Compound	Symmetry	System	Method	Result
tetragonal NiFe (100)	P4/nmm	7.3 Å film	DFT-LDA	net magnetization 1.6 Bohr magnetons per atom
orthorhombic MgLa3Al	Cmcm	-	DFT (r2SCAN)	atomic volume 31 Å^3/atom